Computed values

- MgSO3·5H2O [P1]: r2SCAN+rVV10 volume 8 Å³/atom
- K3La2Sb3 [Cmcm]: HSE theoretical least direct gap 0.85 eV
- MgBe2F6 [C2]: HSE energy of formation -3.5 eV/atom
- ThMn12-type YFe12 [I4/mmm]: GGA-PBE theoretical band gap 0.0 eV